Relaxed structures from a DFT study of one Pb atom on free-standing monolayer GaSe with one Se vacancy in the upper face

They can include metastable forms and reference structures, such as a clean host or a free molecule. Learned potentials proposed many of the starting structures, and made any amorphous part.

A slab (Ga32PbSe31), relaxed in r2SCAN+rVV10:
64
Lattice="15.0029 0 0 -7.5014 12.9929 0 0 0 19" pbc="T T F"
Se 15.001 0 6.647
Se 7.499 -0.001 6.711
Se -1.875 3.248 6.713
Se 1.87 3.248 6.713
Se 5.624 3.249 6.707
Se 9.374 3.249 6.708
Se -3.752 6.497 6.711
Se -0.002 6.5 6.707
Se 3.748 6.498 6.711
Se 7.5 6.496 6.706
Se -5.627 9.747 6.713
Se -1.874 9.743 6.707
Se 1.87 9.743 6.706
Se 5.623 9.748 6.714
Se -3.755 12.991 6.714
Se 3.75 12.991 6.713
Ga 1.849 1.07 7.86
Ga 5.621 1.084 7.864
Ga 9.377 1.083 7.864
Ga 13.149 1.069 7.86
Ga -0.002 4.338 7.866
Ga 3.747 4.329 7.864
Ga 7.499 4.332 7.867
Ga 11.251 4.329 7.864
Ga -1.876 7.58 7.869
Ga 1.872 7.581 7.869
Ga 5.626 7.581 7.864
Ga 9.373 7.582 7.863
Ga -3.747 10.824 7.866
Ga -0.002 10.826 7.869
Ga 3.743 10.825 7.867
Ga 7.5 10.855 7.86
Ga 1.765 1.021 10.301
Ga 13.233 1.021 10.301
Ga 5.624 1.088 10.294
Ga 9.375 1.088 10.295
Ga -0.001 4.339 10.295
Ga 3.754 4.329 10.294
Ga 7.5 4.332 10.3
Ga 11.246 4.328 10.294
Ga -1.877 7.58 10.302
Ga 1.872 7.581 10.302
Ga 5.629 7.577 10.295
Ga 9.37 7.576 10.294
Ga -3.747 10.825 10.295
Ga -0.002 10.826 10.302
Ga 3.743 10.825 10.295
Ga 7.501 10.952 10.301
Se 3.734 0.002 11.435
Se 11.265 0.002 11.436
Se 1.867 3.236 11.436
Se 13.133 3.236 11.436
Se 5.633 9.757 11.435
Se 9.367 9.757 11.436
Se 7.499 -0.001 11.462
Se 5.623 3.248 11.46
Se 9.376 3.248 11.46
Se -0.002 6.498 11.461
Se 3.748 6.497 11.462
Se 7.499 6.498 11.461
Se 11.25 6.497 11.462
Se -1.877 9.745 11.462
Se 1.873 9.745 11.462
Pb -0.001 0 12.353

A slab (Ga32PbSe31), relaxed in r2SCAN+rVV10:
64
Lattice="15.0029 0 0 -7.5014 12.9929 0 0 0 19" pbc="T T F"
Se -7.328 12.991 6.147
Se -3.596 12.979 6.141
Se 1.927 3.369 6.185
Se 5.686 9.754 6.2
Se 7.593 0.037 6.348
Se 5.692 3.275 6.333
Se 0.006 6.497 6.325
Se 3.806 6.546 6.294
Se -5.595 9.722 6.297
Se -1.873 9.738 6.302
Se 1.86 9.753 6.307
Se 11.375 0.096 6.376
Se -1.798 3.211 6.386
Se 9.443 3.231 6.424
Se -3.718 6.452 6.394
Se 7.545 6.505 6.375
Ga 2.058 1.156 7.305
Ga 3.818 10.854 7.265
Ga 5.647 1.082 7.443
Ga 3.778 4.36 7.426
Ga 1.894 7.567 7.424
Ga 5.662 7.653 7.441
Ga -3.75 10.879 7.413
Ga -0.021 10.851 7.433
Ga 0.071 4.318 7.5
Ga 7.554 4.337 7.524
Ga -1.851 7.589 7.493
Ga 9.428 7.607 7.512
Ga 7.544 10.884 7.467
Ga 13.414 1.023 7.559
Ga 9.465 1.063 7.564
Ga 11.352 4.285 7.563
Ga 1.725 1.323 9.712
Ga 3.771 10.891 9.667
Ga 14.314 0.834 9.838
Ga -3.889 10.927 9.85
Ga 5.483 1.111 9.88
Ga 0.024 4.294 9.949
Ga 7.557 4.331 9.949
Ga 3.79 4.361 9.863
Ga 1.856 7.436 9.854
Ga -1.906 7.597 9.921
Ga 5.626 7.56 9.886
Ga 9.365 7.671 9.94
Ga -0.208 10.913 9.858
Ga 7.284 11.326 9.924
Ga 9.303 1.048 10.009
Ga 11.389 4.2 9.992
Se 1.811 9.746 10.807
Se 3.541 0.098 10.977
Se -2.004 9.794 11.048
Se 5.524 9.779 11.043
Se 9.2 9.926 10.985
Se 7.363 0.013 11.099
Se -1.715 2.993 11.051
Se 9.421 3.222 11.138
Se 5.639 3.268 11.05
Se 1.977 3.356 11.083
Se -0.024 6.51 11.083
Se 3.767 6.525 11.067
Se 7.501 6.53 11.084
Se 11.256 6.477 11.075
Se 3.741 12.894 11.089
Pb 3.486 10.776 12.859

A slab (Ga32PbSe31), relaxed in r2SCAN+rVV10:
64
Lattice="15.0029 0 0 -7.5014 12.9929 0 0 0 19" pbc="T T F"
Pb 13.02 1.089 6.158
Se 5.554 9.643 7.725
Se -5.55 9.676 7.757
Se 9.351 3.254 7.918
Se -3.712 6.454 7.911
Se 0.02 6.493 7.943
Se 3.719 6.45 7.927
Se 7.489 6.458 7.888
Se -1.87 9.764 7.916
Se 1.869 9.768 7.903
Se 7.375 12.928 7.89
Se 3.633 0.011 8.028
Se 7.436 0.031 7.972
Se -1.845 3.249 8.038
Se 5.57 3.236 7.958
Se 11.233 0.036 8.092
Se 1.861 3.202 8.095
Ga 5.605 7.553 9.032
Ga 9.387 7.564 9.006
Ga 7.482 10.562 8.961
Ga 7.447 4.322 9.091
Ga 11.19 4.335 9.123
Ga -1.857 7.601 9.081
Ga 1.89 7.601 9.092
Ga 3.804 10.704 9.063
Ga -3.788 10.791 9.1
Ga -0.007 10.835 9.101
Ga 5.529 1.087 9.153
Ga 9.253 1.151 9.155
Ga 3.754 4.343 9.203
Ga 0.082 4.406 9.246
Ga 1.763 1.046 9.304
Ga 13.174 1.085 9.451
Ga 9.399 7.549 11.438
Ga 7.782 10.942 11.382
Ga 7.462 4.302 11.525
Ga -1.842 7.636 11.511
Ga 1.93 7.67 11.527
Ga 5.675 7.679 11.471
Ga -3.766 10.822 11.544
Ga 0.032 10.872 11.527
Ga 3.889 10.91 11.497
Ga 1.048 0.3 11.555
Ga 5.448 1.09 11.585
Ga 9.433 1.104 11.591
Ga 11.297 4.308 11.56
Ga 3.68 4.363 11.636
Ga 0.073 4.41 11.702
Ga 13.674 1.192 11.902
Se 11.435 0.073 12.621
Se -3.729 6.506 12.61
Se 7.51 6.5 12.601
Se 1.977 9.858 12.637
Se 5.819 9.892 12.562
Se -4.03 12.988 12.617
Se 7.466 0.04 12.664
Se 1.871 3.284 12.744
Se 5.598 3.256 12.725
Se 9.378 3.276 12.696
Se 0.041 6.646 12.701
Se 3.815 6.62 12.669
Se 9.421 9.63 12.662
Se -1.844 9.791 12.674
Se -1.852 3.406 12.842

A slab (Ga32PbSe31), relaxed in r2SCAN+rVV10:
64
Lattice="15.0029 0 0 -7.5014 12.9929 0 0 0 19" pbc="T T F"
Pb 13.965 1.732 6.046
Se 0.077 0 8.025
Se 3.79 0.029 8.13
Se 1.903 3.314 8.1
Se -5.612 9.732 8.101
Se 5.577 9.719 8.096
Se -1.878 9.76 8.147
Se 7.545 0.018 8.203
Se 11.317 0 8.237
Se 9.402 3.228 8.174
Se 5.654 3.26 8.168
Se -3.735 6.484 8.177
Se 0.002 6.519 8.159
Se 3.752 6.506 8.168
Se 7.517 6.486 8.156
Se 1.868 9.763 8.16
Se -1.814 3.205 8.385
Ga 1.921 1.15 9.285
Ga 5.646 1.093 9.332
Ga 3.777 4.342 9.323
Ga 7.526 4.329 9.333
Ga -1.867 7.606 9.33
Ga 1.878 7.607 9.325
Ga 5.637 7.581 9.304
Ga 9.381 7.595 9.308
Ga 7.471 10.746 9.263
Ga -0.007 10.831 9.335
Ga -3.761 10.851 9.287
Ga 9.423 1.075 9.387
Ga 0.127 4.405 9.389
Ga 11.189 4.356 9.383
Ga 3.746 10.797 9.358
Ga 13.233 0.93 9.496
Ga 1.557 1.168 11.739
Ga 5.641 7.591 11.734
Ga 9.347 7.644 11.742
Ga -3.834 10.896 11.713
Ga 7.289 11.098 11.724
Ga 13.849 0.663 11.849
Ga 5.579 1.101 11.764
Ga 9.505 1.063 11.818
Ga 3.767 4.337 11.755
Ga 7.553 4.318 11.767
Ga 11.339 4.269 11.816
Ga 0.031 4.376 11.822
Ga -1.892 7.63 11.762
Ga 1.861 7.614 11.761
Ga -0.033 10.847 11.767
Ga 3.743 10.831 11.797
Se 3.569 0.074 12.822
Se -1.758 3.112 12.843
Se 9.232 9.891 12.805
Se 7.507 0.021 12.903
Se 5.65 3.265 12.914
Se -3.758 6.518 12.885
Se 3.753 6.518 12.885
Se 7.513 6.502 12.896
Se -0.019 6.559 12.934
Se 5.614 9.727 12.918
Se -1.957 9.808 12.895
Se 1.84 9.768 12.93
Se 3.958 12.986 12.886
Se 9.428 3.241 12.952
Se 1.904 3.297 12.954

A slab (Ga32PbSe31), relaxed in r2SCAN+rVV10:
64
Lattice="15.0029 0 0 -7.5014 12.9929 0 0 0 19" pbc="T T F"
Pb 12.983 0.021 6.045
Se -7.461 12.929 8.028
Se 1.873 3.301 8.102
Se 5.584 9.691 8.102
Se 9.372 9.699 8.135
Se -3.733 12.988 8.105
Se -1.843 3.194 8.237
Se 5.643 3.24 8.16
Se 9.407 3.236 8.178
Se -0.019 6.494 8.163
Se 3.743 6.491 8.169
Se 7.507 6.468 8.17
Se 11.26 6.451 8.207
Se -1.89 9.74 8.151
Se 1.857 9.732 8.162
Se 0.02 12.985 8.181
Se 3.82 12.963 8.386
Ga 1.933 1.15 9.271
Ga 5.616 1.072 9.313
Ga 3.755 4.321 9.307
Ga 7.516 4.312 9.335
Ga -1.88 7.584 9.339
Ga 1.854 7.563 9.328
Ga 5.629 7.552 9.323
Ga 9.378 7.558 9.336
Ga -3.774 10.826 9.292
Ga -0.018 10.808 9.334
Ga 7.466 10.756 9.286
Ga 9.324 1.125 9.388
Ga 0.023 4.35 9.361
Ga 11.283 4.294 9.39
Ga 3.749 10.684 9.391
Ga 13.314 1.07 9.499
Ga 1.541 1.127 11.729
Ga 5.556 1.075 11.747
Ga 3.75 4.314 11.737
Ga -3.849 10.865 11.718
Ga 7.271 11.056 11.736
Ga 13.856 0.663 11.85
Ga 9.475 1.038 11.821
Ga 11.335 4.228 11.821
Ga -0.006 4.333 11.799
Ga 7.539 4.293 11.769
Ga -1.907 7.597 11.771
Ga 1.839 7.574 11.764
Ga 5.629 7.563 11.757
Ga 9.339 7.611 11.768
Ga -0.051 10.816 11.766
Ga 3.727 10.78 11.824
Se 3.557 0.051 12.813
Se 9.223 9.865 12.826
Se 3.926 12.958 12.848
Se -1.764 3.067 12.887
Se 5.628 3.236 12.898
Se 1.887 3.266 12.919
Se -0.036 6.513 12.933
Se 3.734 6.485 12.889
Se 7.499 6.468 12.915
Se 11.238 6.48 12.906
Se 1.813 9.729 12.937
Se -1.97 9.782 12.899
Se -0.021 12.989 12.891
Se 9.409 3.208 12.955
Se 5.601 9.698 12.954

A slab (Ga32PbSe31), relaxed in r2SCAN+rVV10:
64
Lattice="15.0029 0 0 -7.5014 12.9929 0 0 0 19" pbc="T T F"
Se -0.002 0.369 6.383
Se -5.557 9.706 6.846
Se 5.552 9.705 6.845
Se 3.729 0.02 6.927
Se 11.271 0.02 6.927
Se -1.897 3.393 6.862
Se 1.893 3.393 6.862
Se -0.002 6.591 6.933
Se -1.862 9.778 6.946
Se 1.858 9.778 6.946
Se 7.5 0.032 6.976
Se 5.621 3.267 6.959
Se 9.378 3.266 6.96
Se -3.764 6.536 6.982
Se 3.76 6.536 6.981
Se 7.5 6.509 7.082
Ga 1.771 1.186 7.904
Ga 13.229 1.186 7.905
Ga 5.591 1.095 8.105
Ga 9.409 1.094 8.105
Ga 7.499 4.297 8.148
Ga -0.002 4.419 8.05
Ga 3.748 4.372 8.105
Ga 11.251 4.372 8.105
Ga -1.885 7.62 8.118
Ga 1.882 7.62 8.118
Ga -3.763 10.827 8.059
Ga 3.76 10.827 8.058
Ga -0.002 10.854 8.118
Pb 7.499 11.212 8.121
Ga 5.621 7.643 8.167
Ga 9.379 7.643 8.167
Ga 7.5 9.305 10.121
Ga 1.381 1.01 10.36
Ga 13.62 1.009 10.361
Ga 5.529 1.064 10.538
Ga 9.471 1.064 10.538
Ga 3.697 4.261 10.532
Ga 11.302 4.261 10.532
Ga -0.002 4.396 10.486
Ga -3.813 10.826 10.495
Ga -0.002 10.843 10.542
Ga 3.81 10.826 10.494
Ga 7.499 4.233 10.575
Ga 5.498 7.444 10.615
Ga 9.501 7.445 10.616
Ga -1.872 7.613 10.556
Ga 1.868 7.614 10.556
Se 3.453 0.024 11.53
Se 11.546 0.024 11.53
Se -1.789 3.159 11.592
Se 1.786 3.159 11.592
Se 7.5 0.016 11.675
Se 5.578 3.207 11.727
Se 9.421 3.207 11.727
Se 7.5 6.43 11.705
Se -0.002 6.536 11.707
Se -1.909 9.798 11.689
Se 1.905 9.798 11.689
Se -3.647 6.405 11.781
Se 3.643 6.405 11.781
Se -5.586 9.701 11.796
Se 5.582 9.7 11.796
Ga 7.498 11.729 12.617

A slab (Ga32PbSe31), relaxed in r2SCAN+rVV10:
64
Lattice="15.0029 0 0 -7.5014 12.9929 0 0 0 19" pbc="T T F"
Se -1.907 3.324 6.936
Se 1.904 3.324 6.937
Se -3.718 12.927 7.008
Se 3.714 12.926 7.008
Se -0.002 12.956 7.044
Se -0.002 0.176 7.071
Se 5.63 3.221 7.059
Se 9.369 3.221 7.06
Se -0.002 6.499 7.07
Se 3.781 6.513 7.091
Se 7.5 6.497 7.131
Se 11.219 6.514 7.091
Se -1.887 9.725 7.112
Se 1.883 9.725 7.112
Se 5.627 9.737 7.175
Se 9.372 9.737 7.175
Ga 5.622 1.037 8.198
Ga 9.377 1.037 8.198
Ga 1.997 1.199 8.155
Ga 13.002 1.199 8.155
Ga -0.002 4.298 8.158
Ga 3.749 4.322 8.194
Ga 7.5 4.296 8.229
Ga 11.251 4.322 8.194
Ga -1.881 7.553 8.244
Ga 1.877 7.553 8.244
Ga -0.002 10.814 8.239
Ga 5.625 7.563 8.3
Ga 9.374 7.564 8.3
Ga -3.742 10.82 8.281
Ga 3.738 10.82 8.281
Pb 7.499 11.018 8.734
Ga 5.648 1.022 10.634
Ga 9.352 1.022 10.634
Ga 2.018 1.054 10.58
Ga 12.982 1.054 10.58
Ga -0.002 4.238 10.603
Ga 3.732 4.266 10.625
Ga 11.267 4.266 10.625
Ga 7.5 4.262 10.656
Ga -1.875 7.517 10.669
Ga 1.871 7.517 10.669
Ga 5.617 7.464 10.732
Ga 9.382 7.465 10.732
Ga -3.739 10.811 10.733
Ga -0.002 10.792 10.667
Ga 3.735 10.811 10.734
Ga -0.001 0.028 11.257
Se 1.88 3.199 11.788
Se 5.614 3.189 11.787
Se 9.385 3.189 11.787
Se 13.119 3.199 11.788
Se -0.002 6.405 11.789
Se 3.721 6.394 11.832
Se 11.278 6.394 11.832
Se -1.855 9.685 11.832
Se 1.851 9.685 11.832
Ga 7.498 10.728 11.828
Se -0.001 12.951 11.821
Se 7.5 6.4 11.877
Se -3.681 12.972 11.858
Se 3.679 12.972 11.858
Se -5.442 9.529 12.062
Se 5.437 9.528 12.064

A slab (Ga32PbSe31), relaxed in r2SCAN+rVV10:
64
Lattice="15.0029 0 0 -7.5014 12.9929 0 0 0 19" pbc="T T F"
Pb 7.511 10.994 6.539
Se -1.928 3.391 7.375
Se 1.921 3.391 7.375
Se -3.702 12.89 7.426
Se 3.691 12.898 7.415
Se 3.788 6.548 7.546
Se 5.615 3.212 7.585
Se 9.381 3.215 7.585
Se -0.004 6.513 7.627
Se 7.501 6.481 7.583
Se 11.209 6.55 7.552
Se -1.912 9.717 7.608
Se 1.895 9.716 7.599
Se -0.004 12.93 7.563
Se -0.001 0.259 8.218
Se 5.801 9.838 8.392
Se 9.181 9.836 8.432
Ga -0.003 4.274 8.648
Ga 5.612 1.009 8.7
Ga 9.384 1.011 8.696
Ga 12.731 1.349 8.712
Ga 2.267 1.353 8.717
Ga 7.497 4.286 8.733
Ga 3.733 4.372 8.692
Ga 11.264 4.371 8.694
Ga -1.909 7.564 8.773
Ga 1.904 7.565 8.766
Ga -0.005 10.772 8.753
Ga 3.643 10.91 8.848
Ga 5.639 7.425 8.857
Ga 9.359 7.415 8.871
Ga -3.651 10.909 8.869
Ga 7.519 10.52 10.811
Ga 7.502 12.88 10.751
Ga 2.063 1.048 11.131
Ga 5.598 0.99 11.145
Ga 9.402 0.99 11.142
Ga 12.938 1.044 11.126
Ga -0.002 4.192 11.099
Ga 3.704 4.278 11.141
Ga 11.296 4.276 11.143
Ga 7.499 4.278 11.163
Ga -1.898 7.517 11.204
Ga 1.896 7.518 11.197
Ga 0.001 10.748 11.197
Ga 5.597 7.411 11.287
Ga 9.406 7.408 11.301
Ga -3.704 10.809 11.299
Ga 3.708 10.809 11.278
Se 1.87 3.184 12.321
Se 5.604 3.179 12.252
Se 9.394 3.177 12.252
Se 13.131 3.18 12.318
Se 0.001 6.383 12.251
Se 5.652 9.647 12.254
Se 9.36 9.642 12.277
Se -0.001 12.941 12.288
Se 3.702 6.386 12.409
Se 7.497 6.369 12.445
Se 11.302 6.38 12.417
Se -1.843 9.66 12.402
Se 1.85 9.662 12.393
Se -3.691 12.961 12.461
Se 3.689 12.956 12.452

A slab (Ga32PbSe31), relaxed in r2SCAN+rVV10:
64
Lattice="15.0029 0 0 -7.5014 12.9929 0 0 0 19" pbc="T T F"
Pb 7.5 11.194 6.514
Se -1.895 3.322 7.434
Se 1.891 3.322 7.434
Se -5.447 9.626 7.483
Se 5.444 9.626 7.484
Se -3.717 12.939 7.472
Se 3.714 12.938 7.471
Se 5.617 3.206 7.584
Se 9.383 3.206 7.584
Se -0.002 6.476 7.597
Se 3.773 6.489 7.596
Se 7.5 6.461 7.576
Se 11.227 6.489 7.596
Se -1.879 9.737 7.639
Se 1.876 9.736 7.639
Se -0.002 12.947 7.551
Se -0.002 0.131 8.528
Ga 5.629 1.017 8.712
Ga 9.37 1.017 8.712
Ga -0.002 4.272 8.7
Ga 3.73 4.324 8.713
Ga 7.5 4.282 8.725
Ga 11.269 4.324 8.713
Ga -1.882 7.554 8.746
Ga 1.878 7.554 8.746
Ga 2.239 1.324 8.812
Ga 12.761 1.324 8.812
Ga 5.655 7.554 8.752
Ga 9.345 7.554 8.752
Ga -3.776 10.849 8.763
Ga -0.002 10.807 8.765
Ga 3.773 10.849 8.763
Ga 7.5 12.935 11.035
Ga 3.715 4.266 11.149
Ga 7.5 4.265 11.149
Ga 11.284 4.266 11.149
Ga 5.626 1.002 11.157
Ga 9.374 1.002 11.157
Ga 2.08 1.094 11.236
Ga 12.919 1.093 11.236
Ga -0.002 4.221 11.161
Ga -1.875 7.523 11.166
Ga 1.871 7.523 11.166
Ga 5.623 7.494 11.189
Ga 9.376 7.494 11.189
Ga -3.776 10.81 11.221
Ga -0.002 10.798 11.185
Ga 3.772 10.81 11.221
Ga 7.5 10.63 11.543
Se 5.615 3.188 12.279
Se 9.384 3.188 12.279
Se -0.002 6.419 12.295
Se 3.746 6.426 12.312
Se 7.5 6.415 12.338
Se 11.253 6.426 12.312
Se -1.877 9.689 12.317
Se 1.873 9.689 12.317
Se -0.002 12.958 12.336
Se 1.887 3.244 12.401
Se 13.113 3.244 12.4
Se -3.654 12.929 12.449
Se 3.65 12.929 12.449
Se 5.538 9.595 12.485
Se 9.462 9.595 12.486

A slab (Ga32PbSe31), relaxed in r2SCAN+rVV10:
64
Lattice="15.0029 0 0 -7.5014 12.9929 0 0 0 19" pbc="T T F"
Se -1.942 3.668 6.701
Se 0.141 0.163 6.789
Se 1.899 3.476 6.87
Se -3.648 12.957 6.981
Se 5.618 3.299 7.111
Se -0.003 6.671 7.105
Se 3.655 12.934 7.109
Se 7.508 0.033 7.151
Se 9.343 3.275 7.154
Se 7.464 6.59 7.243
Se 3.797 6.651 7.189
Se 11.131 6.679 7.189
Se -1.925 9.817 7.185
Se 1.902 9.823 7.261
Se 5.666 9.89 7.389
Se 9.234 9.89 7.378
Ga 2.031 1.273 7.976
Ga -0.045 4.435 8.058
Ga 5.602 1.107 8.243
Ga 3.721 4.418 8.21
Ga 11.257 4.441 8.164
Ga 9.376 1.09 8.305
Pb 13.189 1.384 8.29
Ga 7.468 4.375 8.306
Ga 1.872 7.644 8.339
Ga -1.911 7.657 8.304
Ga -0.03 10.876 8.336
Ga 9.29 7.691 8.448
Ga -3.792 10.909 8.363
Ga 7.459 11.274 8.425
Ga 5.632 7.68 8.454
Ga 3.747 10.901 8.48
Ga 1.915 1.07 10.388
Ga -0.054 4.254 10.526
Ga 3.666 4.286 10.64
Ga 11.244 4.271 10.615
Ga 7.522 12.606 10.554
Ga 5.561 1.063 10.675
Ga 9.32 1.062 10.747
Ga 7.441 4.31 10.73
Ga -1.911 7.569 10.725
Ga 1.827 7.539 10.755
Ga -3.808 10.834 10.813
Ga -0.054 10.82 10.761
Ga 5.568 7.5 10.883
Ga 9.332 7.499 10.864
Ga 3.708 10.803 10.939
Ga 13.08 0.84 11.194
Se 1.776 3.148 11.696
Se 3.657 0.056 11.832
Se 5.544 3.223 11.833
Se 9.364 3.248 11.833
Se 13.113 3.189 11.827
Se -0.06 6.382 11.803
Ga 7.443 10.658 11.806
Se 7.424 0.011 11.883
Se 3.653 6.381 11.916
Se 11.266 6.38 11.864
Se -1.909 9.724 11.924
Se 7.456 6.412 12.008
Se 1.772 9.689 11.957
Se -5.461 9.542 12.216
Se 3.551 12.948 12.158
Se 5.381 9.518 12.299

A slab (Ga32PbSe31), relaxed in r2SCAN+rVV10:
64
Lattice="15.0029 0 0 -7.5014 12.9929 0 0 0 19" pbc="T T F"
Se -1.873 3.292 7.027
Se 1.869 3.292 7.027
Se -5.582 9.717 7.025
Se 5.579 9.717 7.026
Se -3.711 12.958 7.026
Se 3.708 12.958 7.027
Se 5.613 3.236 7.119
Se 9.386 3.236 7.119
Se -3.747 6.493 7.077
Se -0.002 6.476 7.148
Se 3.743 6.493 7.077
Se 7.5 6.502 7.119
Se -1.889 9.745 7.147
Se 1.885 9.745 7.148
Se -0.002 12.98 7.077
Se 7.5 12.986 8.001
Ga 5.632 1.049 8.25
Ga 9.366 1.049 8.25
Ga 2.19 1.258 8.336
Ga 12.81 1.258 8.336
Ga -0.002 4.287 8.282
Ga 3.73 4.345 8.251
Ga 7.5 4.324 8.254
Ga 11.27 4.346 8.251
Ga -1.888 7.566 8.273
Ga 1.885 7.566 8.273
Ga 5.597 7.579 8.25
Ga 9.402 7.579 8.25
Ga 7.5 10.455 8.335
Ga -3.785 10.839 8.281
Ga -0.002 10.833 8.273
Ga 3.781 10.839 8.282
Ga 5.652 1.053 10.692
Ga 9.347 1.053 10.692
Ga -0.002 4.283 10.737
Ga 7.499 4.325 10.674
Ga 3.743 4.36 10.693
Ga 11.256 4.361 10.693
Ga -1.89 7.565 10.698
Ga 1.886 7.565 10.698
Ga 5.59 7.56 10.693
Ga 9.409 7.561 10.692
Ga 7.5 10.405 10.749
Ga -3.788 10.841 10.736
Ga -0.002 10.836 10.697
Ga 3.785 10.841 10.736
Ga 2.233 1.284 10.75
Ga 12.767 1.284 10.75
Pb 7.5 12.986 10.927
Se 5.624 3.241 11.816
Se 9.375 3.241 11.816
Se -0.002 6.489 11.833
Se 7.5 6.49 11.816
Se -1.878 9.739 11.833
Se 1.874 9.739 11.833
Se 3.748 6.49 11.875
Se 11.251 6.491 11.875
Se -0.002 12.985 11.874
Se -1.927 3.355 11.974
Se 1.923 3.355 11.975
Se -5.554 9.639 11.975
Se 5.551 9.639 11.975
Se -3.629 12.972 11.975
Se 3.625 12.973 11.974

A slab (Ga32PbSe31), relaxed in r2SCAN+rVV10:
64
Lattice="15.0029 0 0 -7.5014 12.9929 0 0 0 19" pbc="T T F"
Se 15 -0.001 6.423
Se 5.617 3.175 6.641
Se 9.38 3.175 6.638
Se -1.867 3.27 6.561
Se 1.862 3.267 6.563
Se 7.5 6.411 6.64
Se -0.001 6.528 6.604
Se 3.738 6.452 6.624
Se 11.261 6.456 6.622
Se -1.875 9.739 6.64
Se 1.874 9.739 6.639
Se 5.595 9.654 6.625
Se 9.405 9.656 6.623
Se -3.786 12.945 6.665
Se 3.784 12.946 6.664
Se -0.001 12.97 6.703
Ga 1.784 1.088 7.688
Ga 13.215 1.092 7.69
Ga -0.002 4.358 7.739
Ga 5.582 1.025 7.829
Ga 9.42 1.026 7.828
Ga 7.5 4.244 7.798
Ga 3.737 4.283 7.76
Ga 11.26 4.287 7.756
Ga 5.617 7.504 7.781
Ga 9.381 7.507 7.78
Ga -1.882 7.571 7.786
Ga 1.88 7.571 7.787
Ga -3.767 10.762 7.803
Ga 0 10.791 7.821
Ga 3.765 10.763 7.803
Pb 7.5 10.87 8.23
Ga 1.428 1.101 10.12
Ga 13.572 1.113 10.121
Ga 7.499 4.201 10.233
Ga 3.727 4.264 10.185
Ga 11.266 4.272 10.179
Ga -0.002 4.414 10.176
Ga 5.64 7.445 10.213
Ga 9.358 7.449 10.212
Ga -1.896 7.595 10.221
Ga 1.895 7.596 10.222
Ga -3.828 10.793 10.24
Ga 0.001 10.802 10.245
Ga 3.83 10.793 10.239
Ga 5.516 1.023 10.266
Ga 9.486 1.026 10.266
Se 1.817 3.238 11.31
Se -1.829 3.251 11.305
Se -4.078 12.986 11.305
Se 4.082 12.988 11.305
Se 5.578 3.182 11.401
Se 9.421 3.184 11.399
Se 3.728 6.415 11.362
Se 7.5 6.364 11.386
Se 11.269 6.42 11.36
Se 0 6.548 11.374
Se -1.904 9.764 11.389
Se 1.906 9.765 11.39
Ga 7.507 11.04 11.438
Se 0.001 12.967 11.389
Se 5.539 9.537 11.463
Se 9.469 9.537 11.469
Ga -0.041 0.363 12.577

A slab (Ga32PbSe31), relaxed in r2SCAN+rVV10:
64
Lattice="15.0029 0 0 -7.5014 12.9929 0 0 0 19" pbc="T T F"
Pb 7.691 11.041 6.53
Se 5.402 9.616 7.232
Se -1.944 3.387 7.331
Se 1.875 3.353 7.319
Se 3.668 12.968 7.282
Se 3.752 6.484 7.443
Se 5.582 3.176 7.508
Se 9.361 3.22 7.508
Se -0.058 6.503 7.537
Se 7.536 6.456 7.495
Se 11.183 6.567 7.528
Se 1.795 9.732 7.487
Se -3.78 12.836 7.453
Se -0.055 12.933 7.474
Se -2.034 9.72 7.618
Se -0.027 0.223 8.282
Ga 3.744 10.86 8.536
Ga 9.353 1.006 8.593
Ga 12.716 1.339 8.65
Ga -0.02 4.279 8.598
Ga 3.707 4.343 8.613
Ga 7.464 4.269 8.646
Ga 11.239 4.366 8.636
Ga 1.871 7.56 8.62
Ga 5.634 7.563 8.582
Ga 5.58 0.99 8.656
Ga 2.234 1.365 8.724
Ga -1.925 7.554 8.746
Se 8.988 9.814 8.655
Ga -0.064 10.787 8.675
Ga 9.331 7.366 8.882
Ga -3.74 10.892 8.95
Ga 7.531 12.92 10.825
Ga 9.391 0.984 11.035
Ga 1.907 7.526 11.039
Ga 5.654 7.493 11.022
Ga 7.797 10.584 10.996
Ga 3.843 10.811 10.983
Ga 5.603 0.995 11.104
Ga 2.078 1.113 11.149
Ga 12.944 1.06 11.061
Ga 0.012 4.212 11.056
Ga 3.722 4.289 11.052
Ga 7.497 4.267 11.074
Ga 11.305 4.267 11.085
Ga 0.035 10.771 11.105
Ga -1.872 7.511 11.178
Ga 9.442 7.375 11.307
Ga -3.643 10.813 11.375
Se 5.741 9.674 12.072
Se 5.61 3.191 12.19
Se 9.393 3.166 12.171
Se 0.05 6.407 12.196
Se 3.779 6.461 12.195
Se 1.974 9.699 12.159
Se 0.014 12.946 12.227
Se 13.139 3.186 12.27
Se 1.899 3.263 12.306
Se 7.449 6.385 12.313
Se 3.687 12.893 12.279
Se -3.664 6.346 12.4
Se -5.507 9.575 12.424
Se -1.748 9.657 12.383
Se 3.832 0.004 12.47
